DFT results

Calculations on the cubic TiN(100)/cubic InSb(100) interface with r2SCAN+rVV10 yield a shortest nearest-neighbor distance across the interface of 2.98 Å and a dipole-induced potential shift at the interface of -1.14 eV.
With r2SCAN+rVV10, we obtain for the triclinic CaGe2O5(010)/cubic Si(100) interface a shortest nearest-neighbor distance across the interface of 1.65 Å and a dipole-induced potential shift at the interface of -0.327 eV.
Calculations on the hexagonal Zr5Al3C(10-10)/cubic GaP(100) interface with r2SCAN+rVV10 yield a shortest nearest-neighbor distance across the interface of 2.40 Å and a dipole-induced potential shift at the interface of 0.489 eV.
Calculations on Fm-3m Pt(100) on P4/nmm SnO(001) with r2SCAN+rVV10 yield a shortest nearest-neighbor distance across the interface of 2.76 Å and a dipole-induced potential shift at the interface of 1.55 eV.
Calculations on the face-centered cubic Rh(110)/tetragonal InGaSb2(100) [zincblende (110)] interface with r2SCAN+rVV10 yield a shortest nearest-neighbor distance across the interface of 2.49 Å and a dipole-induced potential shift at the interface of 0.178 eV.
With r2SCAN+rVV10, we obtain for the rhombohedral Bi2Te3(0001)/cubic Si(111) interface a shortest nearest-neighbor distance across the interface of 2.62 Å.
Calculations on the tetragonal Nb5Si3(110)/antifluorite K2Te(111) interface, lattice match 2 with r2SCAN+rVV10 yield a shortest nearest-neighbor distance across the interface of 2.78 Å and a dipole-induced potential shift at the interface of 3.06 eV.
Calculations on the hexagonal Mg(0001)/hexagonal Si3N4(11-20) interface, lattice match 3 with r2SCAN+rVV10 yield a shortest nearest-neighbor distance across the interface of 1.98 Å and a dipole-induced potential shift at the interface of -4.04 eV.
With r2SCAN+rVV10, we obtain for Fm-3m TiN(100) on P-43m Cu3TaTe4(100) a shortest nearest-neighbor distance across the interface of 1.90 Å and a dipole-induced potential shift at the interface of -0.598 eV.
Calculations on Pmmn Ag3Sn(100) on R-3m RbTbSe2(10-14) with r2SCAN+rVV10 yield a shortest nearest-neighbor distance across the interface of 2.73 Å and a dipole-induced potential shift at the interface of 1.23 eV.
With r2SCAN+rVV10, we obtain for the rhombohedral PdCoO2(0001)/corundum-type Cr2O3(0001) interface a shortest nearest-neighbor distance across the interface of 2.21 Å and a dipole-induced potential shift at the interface of 0.976 eV.
Calculations on the cubic Cu3Au(100)/NaCl-type LuN(100) interface with r2SCAN+rVV10 yield a shortest nearest-neighbor distance across the interface of 2.00 Å and a dipole-induced potential shift at the interface of 1.64 eV.
With r2SCAN+rVV10, we obtain for Pnma PtSi(101) on P-3m1 TiS2(0001) a shortest nearest-neighbor distance across the interface of 2.28 Å and a dipole-induced potential shift at the interface of -0.814 eV.
Calculations on the cubic TiW(100) [bcc (100)]/post-perovskite CaPtO3(001) interface with r2SCAN+rVV10 yield a shortest nearest-neighbor distance across the interface of 1.89 Å.
Calculations on the tetragonal Sn(100)/orthorhombic Si2N2O(100) interface with r2SCAN+rVV10 yield a shortest nearest-neighbor distance across the interface of 2.06 Å.
With r2SCAN+rVV10, we obtain for Pnma YCuS2(001) on Fd-3m Si(111) a shortest nearest-neighbor distance across the interface of 2.21 Å.
With r2SCAN+rVV10, we obtain for the tetragonal Ta3B2(100)/trigonal Te(10-10) interface a shortest nearest-neighbor distance across the interface of 2.25 Å and a dipole-induced potential shift at the interface of -1.22 eV.
Calculations on the face-centered cubic Pb(110)/orthorhombic PbO(100) interface with r2SCAN+rVV10 yield a shortest nearest-neighbor distance across the interface of 3.54 Å and a dipole-induced potential shift at the interface of 0.269 eV.
Calculations on Fm-3m La(110) on Pnma LaYO3(100) with r2SCAN+rVV10 yield a shortest nearest-neighbor distance across the interface of 2.29 Å and a dipole-induced potential shift at the interface of 0.947 eV.
Calculations on the cubic NiAl(110)/tetragonal BaMoO4(001) interface with r2SCAN+rVV10 yield a shortest nearest-neighbor distance across the interface of 1.86 Å and a dipole-induced potential shift at the interface of 1.55 eV.
Calculations on the monoclinic HfSe3(001)/cubic C(111) interface with r2SCAN+rVV10 yield a shortest nearest-neighbor distance across the interface of 1.99 Å.
With r2SCAN+rVV10, we obtain for the hexagonal CuS(0001)/cubic LaH2(110) interface a shortest nearest-neighbor distance across the interface of 1.63 Å.
With r2SCAN+rVV10, we obtain for the hexagonal LaGa2(0001)/cubic ThO2(111) interface a shortest nearest-neighbor distance across the interface of 2.04 Å and a dipole-induced potential shift at the interface of 1.41 eV.
Calculations on the face-centered cubic Ag(111)/orthorhombic Al4CO4(110) interface with r2SCAN+rVV10 yield a shortest nearest-neighbor distance across the interface of 2.25 Å and a dipole-induced potential shift at the interface of -0.153 eV.
Calculations on the antifluorite Ir2P(111)/orthorhombic GeSe(100) interface with r2SCAN+rVV10 yield a shortest nearest-neighbor distance across the interface of 2.40 Å and a dipole-induced potential shift at the interface of 0.699 eV.
With r2SCAN+rVV10, we obtain for the hexagonal Zr(0001)/trigonal Si3N4(10-10) interface a shortest nearest-neighbor distance across the interface of 2.12 Å and a dipole-induced potential shift at the interface of -1.59 eV.
Calculations on the α-Al(110)/orthorhombic BaMgF4(010) interface, lattice match 2 with r2SCAN+rVV10 yield a shortest nearest-neighbor distance across the interface of 1.92 Å and a dipole-induced potential shift at the interface of 1.41 eV.
With r2SCAN+rVV10, we obtain for the hcp Er(10-11)/orthorhombic Ba2ZnAs2(010) interface a shortest nearest-neighbor distance across the interface of 2.85 Å and a dipole-induced potential shift at the interface of 1.35 eV.
With r2SCAN+rVV10, we obtain for P63/mmc La(0001) on P63/mmc Al5C3N(0001) a shortest nearest-neighbor distance across the interface of 2.82 Å and a dipole-induced potential shift at the interface of 0.527 eV.
Calculations on F-43m BAs(110) on F-43m GaAs(100), fit 2 with r2SCAN+rVV10 yield a shortest nearest-neighbor distance across the interface of 2.03 Å and a dipole-induced potential shift at the interface of -0.125 eV.
With r2SCAN+rVV10, we obtain for the hexagonal NiSb(0001)/cubic CaF2(111) interface a shortest nearest-neighbor distance across the interface of 1.98 Å and a dipole-induced potential shift at the interface of 1.80 eV.
Calculations on the face-centered cubic Ag(110)/polar orthorhombic ZrO2(110) interface, lattice match 2 with r2SCAN+rVV10 yield a shortest nearest-neighbor distance across the interface of 2.29 Å and a dipole-induced potential shift at the interface of 0.826 eV.